First-principles data

formula & space group & case & functional & remark & energy of substitution [eV] \\
\hline
tetragonal La$_{2}$InSi$_{2}$ & #127 & $\mathrm{Ge_{Si}}$, 1 out of 12 & r2SCAN & - & -0.3 \\
tetragonal Co$_{2}$HfSi$_{2}$ & #139 & $\mathrm{Sb_{Co}}$, 1 out of 10 & PBEsol & - & 4.4 \\
chalcopyrite CuBS$_{2}$ & - & $\mathrm{Re_{Cu}}$, 1 out of 8 & LDA & doubtful: it includes the strain energy of another functional's geometry & 4.0 \\
alpha-CoC$_{4}$N$_{6}$ & - & $\mathrm{Al_{Co}}$, 1 out of 4 & HSE06 & doubtful: it includes the strain energy of another functional's geometry & -1.0 \\
BaIrPdIn2 & Cmme & Pb substituting for In (5-fold site), 1 in 12 & r2SCAN & - & 0.3 \\
RhSbS$_{3}$ & - & $\mathrm{Ni_{Rh}}$ in a sheet, 1 out of 8 & HSE06 & doubtful: it includes the strain energy of another functional's geometry & 0.3 \\
cubic Cs$_{3}$SO$_{4}$F & #215 & $\mathrm{Se_{F}}$, 1 out of 4 & SevenNet-l3i5 (machine-learned potential) & - & 5.3 \\
LiCNS & Pnma & Te substituting for S, 1 in 16 & PET-OMAD-S (machine-learned potential) & - & 1.5 \\
tetragonal MgPd$_{2}$Ag & #123 & $\mathrm{Au_{Pd}}$, 1 out of 16 & SevenNet-0 (machine-learned potential) & - & 0.1 \\
BaMgGa & P4/nmm & Ca substituting for Mg, 1 in 8 & r2SCAN & - & 0.3 \\
tetragonal Ru$_{2}$PtNiAl$_{4}$ & #99 & $\mathrm{In_{Ru}}$ (14-fold site), 1 out of 8 & rev-vdW-DF2 & doubtful: it includes the strain energy of another functional's geometry & 1.8 \\
Y2Sc6O & Fm-3m & B substituting for O, 1 in 4 & SevenNet-l3i5 (machine-learned potential) & - & 5.8 \\
triclinic Ir$_{2}$Co$_{2}$PtAl$_{5}$ & #2 & $\mathrm{Si_{Al}}$ (next to 6 Al, 3 Co, 4 Ir and 1 Pt), 1 out of 15 & PBEsol & - & 0.4 \\
monoclinic Au$_{3}$Sb$_{2}$ & #14 & $\mathrm{Ga_{Au}}$ (6-fold site), 1 out of 18 & rev-vdW-DF2 & doubtful: it includes the strain energy of another functional's geometry & -0.3 \\
rhombohedral BiFeO3 & R3c & B substituting for Fe, 1 in 8 & r2SCAN & - & -1.3 \\
3R β-CuCNS & - & $\mathrm{Fe_{Cu}}$, 1 out of 8 & HSE06 & - & 0.3 \\
tetragonal Pd$_{5}$ZnBi & #123 & $\mathrm{P_{Bi}}$, 1 out of 4 & r2SCAN+SOC & - & -0.4 \\
fluorite-type CoSi$_{2}$ & - & $\mathrm{As_{Co}}$, 1 out of 8 & HSE06 & - & 2.1 \\
monoclinic Y$_{2}$TaNbO$_{8}$ & #8 & vanadium substituting for tantalum, 1 out of 4 & PBEsol & doubtful: the cell isn't fully relaxed & 2.3 \\
tetragonal Cd$_{3}$SnSe$_{4}$ & #121 & $\mathrm{Al_{Sn}}$, 1 out of 4 & r2SCAN-L & doubtful: it includes the strain energy of another functional's geometry & -0.6 \\
CaRh6As4 & P-6m2 & Bi substituting for As (9-fold site), 1 in 12 & HSE06 & - & 2.0 \\
CdI2-type HfTe$_{2}$ & - & $\mathrm{Cd_{Hf}}$, 1 out of 9 & PET-OMat-S (machine-learned potential) & doubtful: it includes the strain energy of another functional's geometry & 2.6 \\
rhombohedral CaYSe$_{2}$ & #166 & $\mathrm{Cl_{Se}}$, 1 out of 14 & LDA & doubtful: it includes the strain energy of another functional's geometry & 0.7 \\
tetragonal CdZnSi$_{2}$As$_{4}$ & #82 & $\mathrm{Au_{Zn}}$, 1 out of 8 & r2SCAN+D3(BJ) & - & 1.4 \\